Computed values

titanium niobium nitride Ti4Nb3N7 (C2/m, no. 12), neutral vacant titanium site (Va(Ti)) (site 2 of 2), 42-atom cell, from the pure elements by PBEsol -> formation energy 3.01 eV
copper antimonide Cu8Sb (I4/mmm, no. 139), neutral boron interstitial defect (B(i)), 27-atom cell, Cu-rich by r2SCAN+SOC (remark: doubtful: it includes the strain energy of another functional's geometry) -> formation energy 1.57 eV
platinum lead silicide Pt5PbSi (P4/mmm, no. 123), neutral antisite platinum on the silicon sublattice (Pt(Si)), 28-atom cell, from the pure elements by r2SCAN -> formation energy 4.11 eV
intermetallic Sc2Ru4GaAl (P4/mmm, no. 123), neutral antisite gallium on the aluminum sublattice (Ga(Al)), 32-atom cell, from the pure elements by r2SCAN -> formation energy 0.56 eV